Simulation summary

formula	space group	case	method	remark	result
monoclinic hafnia	P2₁/c, No. 14	nitrogen dopant on an oxygen site adjacent to a titanium dopant on a hafnium site, lowest-energy configuration for each charge state	HSE06	not checked against measurements	lowest principal value of the elastic dipole (positive if it expands the crystal) (charge -1, Fermi level at the valence band top) -9.0 eV; middle principal value of the elastic dipole (positive if it expands the crystal) (charge -1, Fermi level at the valence band top) -4.1 eV; highest principal value of the elastic dipole (positive if it expands the crystal) (charge -1, Fermi level at the valence band top) -1.8 eV
the aqueous cleavage of the Zr-O bond of Zr(OH)3-OZr(OH)3 (a cluster model of ZrO2) by H2O2 (keeping its O-O bond)	-	3 further explicit waters, etchant at 1 mol/L, an alternative to the lowest path found, a path on which the metal first binds the new group	PBE0-D3(BJ)/SMD//B3LYP-D4	this method missed its lab check; the metal has fewer neighbors than in many solids, so may react far more easily than its film; the metal may hold too few waters; ωB97M-V's barriers on metals are below measured ones; forms with a further bridge, which can be much lower, were left out	Gibbs energy barrier at 25 °C (largest rise from the reactants or any minimum reached first) 64.8 kJ/mol
amorphous Ga-Zn oxide (Ga:Zn = 1:2)	-	O atom (bonded to 1 Ga and 3 Zn at 1.87 to 2.09 Å), defect-free, quenched sample 2	HSE06 on r2SCAN geometries	such values missed their lab check; a learned potential made the glass	quadrupole coupling C_Q of ¹⁷O -3.32 MHz
aqueous protolytic equilibrium [Fe(C₅H₇O₂)(H₂O)₄]²⁺ ⇄ [Fe(C₅H₇O₂)(OH)(H₂O)₃]⁺ + H⁺	-	ligand, in any protonation state: acetylacetonate	r2SCAN-D4/SMD//B3LYP-D4 with 12 explicit outer waters	the same calculation in ωB97M-V/SMD missed its lab check; the method's mean absolute error on like measurements is 2.6 log units	pKa at 25 °C 3.3
pre-reaction complex for the gas-phase abstraction reaction AlH(CH₃)₂ + H → AlH(CH₂)(CH₃) + H₂	-	doublet state	PW6B95-D3(BJ)//ωB97X-D3(BJ)	not checked against measurements	enthalpy at 298 K relative to the separated reactants -44.9 kJ/mol
SiO2 on Si(001) under 1.5% biaxial tension	-	model's 3 Si atoms bonded to three Si and one O in the Si in a stack	PBEsol on HSE06 geometries	atoms' shifts narrowly missed their lab check; one small model of the interface; the frozen core made Si's shifts 12% too large in test molecules	mean initial-state Si 2p binding-energy shift (relative to the mean line inside the Si) 0.34 eV; lowest initial-state Si 2p binding-energy shift (relative to the mean line inside the Si) 0.07 eV; highest initial-state Si 2p binding-energy shift (relative to the mean line inside the Si) 0.63 eV
the reaction Ta(NH2)(HI)I2* → Ta(NH2)I2* + HI* on N-terminated ε-TaN(10-11)	-	-	optB88-vdW//rev-vdW-DF2	the same calculation in rev-vdW-DF2 missed its lab check; the saddle is mainly another motion than the bond's breaking; further bonds break past the saddle	activation barrier from the adsorbed reactant 0.07 eV
gallium nitride	-	silicon dopant on a gallium site adjacent to a gallium-site vacancy, in the energetically most favorable arrangement on its migration route	PBEsol	a rival form or path lies close; not checked against measurements	relaxation volume (charge -2, Fermi level at the valence band top) -2.9 Å³; relaxation volume (charge -2, Fermi level at the conduction band bottom) -14.1 Å³
SrCeO₃ ilmenite	-	fully optimized at 0 GPa, R3̄ space group	r2SCAN+rVV10	not checked against measurements; the ilmenite-type cell's phonons weren't tested	shortest lattice constant 6.067 Å; middle lattice constant 6.067 Å; longest lattice constant 15.653 Å; volume per formula unit 83.15 Å³; largest displacement from an ideal site 0.10 Å
tetragonal (P42/nmc) ZrO2 with Mg on 3.12% of the cation sites and Nb on 6.25% of the cation sites	-	stress-free, one quasi-random Zr29Nb2MgO64 cell	r²SCAN	not checked against measurements	shortest edge of the pseudocubic cell 5.082 Å; middle edge of the pseudocubic cell 5.082 Å; longest edge of the pseudocubic cell 5.228 Å
H-terminated Si₀.₅Ge₀.₅(100)-(2×1) (one H per dimer atom) after adsorption of 19.6 O atoms/nm²	-	removal of one surface atom as GeH(g), A = 1.23 nm² per surface cell	HSE06//r2SCAN+rVV10	not checked against measurements; a rebuilt layer, which a real surface needn't reach; an upper bound; one random arrangement of the alloy	removal energy (at the easiest site found, with any ligands taken from the surface) 2.13 eV
amorphous 2:2:1 indium-gallium-zinc oxide	-	In atom (neighbours O at 2.13, 2.16, 2.26, 2.41 and 2.44 Å; H at 1.89 Å; nearest metal In at 3.25 Å; 1.89 Å from the defect) at interstitial H (charge -1; as H on metal; nearest metals In at 1.9 Å, In at 2.0 Å, Zn at 2.5 Å, Ga at 2.7 Å and Zn at 3.1 Å)	r²SCAN	such values missed their lab check, which had only other elements; a learned potential made the glass; usually not the lowest form at this charge; includes a lasting rearrangement of the glass; the sign means little, as η is near 1	quadrupole coupling C_Q of ¹¹⁵In 133 MHz; field-gradient asymmetry η 0.98
second intermediate in the aqueous cleavage of the Ge-Ge bond of Ge(SiH3)2(OH)-GeH3 (a cluster model of SiGe) by OH⁻	-	3 further explicit waters, etchant at 1 mol/L, associative path; at this point: with the bond broken and a new group on the center	B3LYP-D4/C-PCM	-	Ge-Ge distance (bond to the leaving group) 4.196 Å
gaseous As(NMe2)2	-	name: bis(dimethylamido)arsenic	ωB97M-V//ωB97X-D3(BJ)	not checked against measurements	vertical ionization energy 6.44 eV; adiabatic ionization energy 5.85 eV; vertical electron affinity 0.34 eV; adiabatic electron affinity 0.87 eV; anion vertical detachment energy 1.21 eV
gas-phase dissociative electron attachment e⁻ + ZrCpBr → ZrCp + Br⁻	-	-	CCSD(T)//ωB97X-D3(BJ)	not checked against measurements; a ground state's spin is unsure	thermochemical threshold energy at 0 K 1.77 eV
hydrogenated amorphous silicon carbonitride (SiCN:H) with 39% H (modelled as Si36N22C28H54)	-	reaction Si-C + H2S → Si-SH + H-C of one molecule with one Si-C bond, at one 1.85 Å bond picked as typical, with the attacked Si bonded to 1 H, 1 N and 2 C, and the leaving C to 1 H and 3 Si at angles of 106°, 110° and 116° to the bond	rev-vdW-DF2 on r2SCAN+rVV10 geometries	barely checked against measurements; the glass is a bond-switching model; probably about 0.2 eV too low, to judge by coupled cluster on molecules	transition-state energy (relative to the free gas and the empty glass) 2.82 eV; activation barrier (from the molecule's lowest state beside the bond) 3.01 eV
the gas-phase dissociative electron attachment e⁻ + GeMe2Et → GeMeEt⁻ + CH3	-	-	B2GP-PLYP-D3(BJ)//ωB97X-D3(BJ)	not checked against measurements	thermochemical threshold energy at 0 K 1.50 eV
hydroxylated α-cristobalite SiO₂(101) with 4.9 single silanols per nm²	-	reaction O-Hf(NEtMe)(OH)2* + H2O → O-Hf(OH)3* + HNEtMe (co-reactant's ligand exchange; following O-H* + Hf(NEtMe)4 → O-Hf(NEtMe)3* + HNEtMe and then O-Hf(NEtMe)3* + H2O → O-Hf(NEtMe)2(OH)* + HNEtMe and then O-Hf(NEtMe)2(OH)* + H2O → O-Hf(NEtMe)(OH)2* + HNEtMe; the grafted Hf is bonded to one O and one OH of the surface), lateral cell area of 1.63 nm²	r2SCAN+rVV10	-	H-N distance at the transition state (a bond that the reaction forms) 1.48 Å; Hf-O distance at the transition state (a bond that the reaction forms) 2.33 Å; O-H distance at the transition state (a bond that the reaction breaks) 1.11 Å; Hf-N distance at the transition state (a bond that the reaction breaks) 2.14 Å; lower bound on the transition state's imaginary frequency 436 cm-1
gaseous tetrakis(dimethylamido)hafnium (Hf(NMe2)4)	-	Hf atom (bonded to 4 N), isolated molecule	PBEsol ΔSCF on r2SCAN+rVV10 geometries	its lab check passed, but lacked some of these elements; its calibration, in a metal, may not carry over; less sure for a transition metal in a compound	core-level Hf 4f7/2 binding energy (from the vacuum level, calibrated to one measured line) 19.92 eV
Zr(NEtMe)4 adsorbed on 4H-SiC(0001), with one OH on each top Si atom	-	adsorbed without dissociation, 0.56/nm²	r2SCAN+rVV10	not checked against measurements; an idealized termination	adsorption energy (negative if bound) -0.83 eV
free-standing wz-ZnO(0001) (bulk space group P6_3mc, thickness of 3 cation layers)	-	(2×2) surface cell of 36 Å², F⁻ added to the positive face and H⁺ to the negative face, 2 of each	PBEsol on r2SCAN+rVV10 geometries	not checked against measurements; sensitive to the arrangement of H	vacuum level at the polarization's positive face minus that at its negative face 1.84 eV
interstitial N in the subsurface of Al-terminated θ-CuAl₂(001)	-	1.4 N nm⁻², minimum-energy site for 2.15 Å ≤ depth ≤ 5 Å	rev-vdW-DF2	-	height of N above the clean surface's top atoms -3.58 Å; distance from N to the nearest Al 1.87 Å; Bader charge of N -2.39 e
gas-phase reaction AlH2(MeCp) → AlH + MeCpH	-	MeCpH: 1-methylcyclopentadiene	r2SCAN-D4//PBE0-D3(BJ)	not checked against measurements	reaction enthalpy at 298 K 231.2 kJ/mol
O at the Σ5 (001) twist grain boundary in fcc Cu	-	one impurity atom per 0.64 nm²	RPBE	only its sign in r2SCAN was checked against measurements	Rice-Wang change in the work of separation per solute atom (negative if embrittling) (solute at its most stable site on either fracture surface) -1.37 eV
ZB GaN containing 16.7% magnesium and 8.33% niobium (cation basis)	-	σ = 0, single SQS configuration, Ga₃₆Mg₈Nb₄N₄₈	r2SCAN+rVV10	-	effective coordination number of N 3.9; mean bond length of N 1.963 Å
amorphous 5:1:6 indium-gallium-zinc oxide	-	Zn atom (bonded to 4 O; 3.36 Å from the defect) at interstitial H (charge +1; as a hydroxyl; nearest metals Zn at 2.6 Å, Zn at 2.6 Å, In at 2.6 Å, Zn at 2.8 Å and Zn at 2.8 Å)	r²SCAN	not checked against measurements; a learned potential made the glass; includes a lasting rearrangement of the glass; without the cell's charged background, about 0.2 eV higher per unit of positive charge; with the core hole its sign may differ	initial-state Zn 1s binding-energy shift (relative to its element's mean in the defect-free film) -0.02 eV; initial-state Zn 1s binding-energy shift (relative to the same atom without the defect) -0.07 eV
2H-tungsten diselenide	-	tin dopant on a tungsten site, Δμi = 0 for all elements, relative to the elemental phases	r2SCAN+rVV10 with HSE06 band edges	not checked against measurements	formation energy with Fermi level in mid gap 3.99 eV; most stable charge with Fermi level in mid gap -1 e
initially bare MgO(100), after adsorbing 11.4 HCl per nm²	-	1.41 nm² cell	HSE06//r2SCAN+rVV10	a rebuilt layer, which a real surface needn't reach	shift of the vacuum level from the unmodified surface (against the potential deep in the slab) 3.12 eV
the gas-phase reaction Al(CH2CHCH2)Cl2 → AlCl2 + CH2CHCH2	-	-	a collision-limit estimate on r2SCAN-D4//PBE0-D3(BJ) with Lindemann falloff	not checked against measurements	log10 of an upper bound on the rate constant in s⁻¹ (300 °C, in 100 Pa of N2) -4.3
decomposition of Si₃H₈* into SiH₃SiH₂SiH₂* and H* over Si/Ti-terminated TiSi₂(131) in the C54 phase (lattice constants ordered a < b < c)	-	-	harmonic transition-state theory on optB88-vdW//rev-vdW-DF2	the same calculation in rev-vdW-DF2 missed its lab check on barriers; a bond is so stretched that an adsorbate may be little more than its pieces; it probably has a faster way to split	log10 of the backward rate constant in s⁻¹ (300 °C, per site at unit coverages) 6.9
elementary step Hf(NH₂)* → Hf(NH)* + H* at the Hf/N-terminated (100) surface of HfN	-	-	RPBE//rev-vdW-DF2	the program warned about an electronic state; the barrier may be too low, as DFT didn't follow the whole path	activation barrier from the adsorbed reactant 0.82 eV
bare W(110)	-	reaction [C2H3O2]* + Zr(NMe2)4 → NMe2* + [C2H3O2]Zr(NMe2)3* (Zr(NMe2)4 = tetrakis(dimethylamido)zirconium) at a full inhibitor layer of acetic acid (bound by AcOH → C2H3O2* + ½ H2; 7.4 per nm²), less one molecule per cell,, 1.48 nm² cell, gas at 10 Pa	transition-state theory on rev-vdW-DF2//r2SCAN+rVV10	not checked against measurements; from a constrained structure, not a true saddle; with estimated vibrations	log10 of the rate constant of the reaction from the adsorbed state in s⁻¹ (250 °C) -41.5